Calculated properties

According to ωB97M-V/SMD//B3LYP-D4 with no outer waters and a literature proton hydration energy, the solution-phase equilibrium [Ce(C2H4NO2)2(H2O)5]⁺ ⇄ [Ce(C2H4NO2)2(OH)(H2O)3] + H⁺ + H2O (solvent: water) (ligand, in any protonation state: glycinate) (remark: this method missed its lab check; the method's mean absolute error on like measurements is 4.1 log units) has a pKa at 25 °C of 10.7 and a standard Gibbs energy of reaction at 25 °C of 61.0 kJ/mol. At the ωB97M-V/SMD//B3LYP-D4 with 12 explicit outer waters level, the dissociation of aqueous [Ti(C2O4)2(H2O)3] into [Ti(C2O4)2(OH)(H2O)]⁻, H⁺ and H2O (ligand, in any protonation state: oxalate) (remark: this method missed its lab check; the method's mean absolute error on like measurements is 1.6 log units) shows a pKa at 25 °C of -4.6 and a standard Gibbs energy of reaction at 25 °C of -26.0 kJ/mol. At the DLPNO-CCSD(T)/CBS//B3LYP-D4 plus ωB97M-V/SMD solvation with no outer waters and a literature proton hydration energy level, the aqueous equilibrium [As(C3H3O4)(OH)2] ⇌ [As(C3H2O4)(OH)2]⁻ + H⁺ (ligand, in any protonation state: malonate) (remark: the same calculation in ωB97M-V/SMD missed its lab check; the method's mean absolute error on like measurements is 4.4 log units) shows a pKa at 25 °C of 8.0. At the PBE0-D3(BJ)/SMD//B3LYP-D4 with no outer waters and a literature proton hydration energy level, the loss of H⁺ from [Ru(CH2N5)(H2O)5]⁺ to give [Ru(CH2N5)(OH)(H2O)4] in water (ligand, in any protonation state: 5-aminotetrazolate) (remark: the same calculation in ωB97M-V/SMD missed its lab check; the method's mean absolute error on like measurements is 4.1 log units) shows a pKa at 25 °C of 12.5. According to ωB97M-V/SMD//B3LYP-D4 with 12 explicit outer waters, the reaction [Zn(C2H6O7P2)(H2O)4](aq) ⇌ [Zn(C2H5O7P2)(H2O)4]⁻(aq) + H⁺(aq) (ligand, in any protonation state: 1-hydroxyethane-1,1-diphosphonate) (remark: this method missed its lab check; the method's mean absolute error on like measurements is 1.6 log units) has a pKa at 25 °C of 2.3 and a standard Gibbs energy of reaction at 25 °C of 12.9 kJ/mol. According to ωB97M-V/C-PCM//B3LYP-D4 with no outer waters and a literature proton hydration energy, the aqueous equilibrium [Fe(C2H3O2)(H2O)5]⁺ ⇌ [Fe(C2H3O2)(OH)(H2O)4] + H⁺ (ligand, in any protonation state: acetate) (remark: the same calculation in ωB97M-V/SMD missed its lab check) has a pKa at 25 °C of 8.9.